Calculated properties

When triclinic Sr$_{24}$MgIr$_{7}$O$_{48}$ (P-1) is calculated with DFT-HSE06 (remark: the magnetic order is undecided), the magnetic moment per atom is 0.09 μ_B/atom.
When a (1 3 0)-oriented orthorhombic Zr$_{3}$ZnO surface (Cmcm) is calculated with DFT-r2SCAN, the DFT-r2SCAN adsorption energy of atomic hydrogen is -1.23 eV.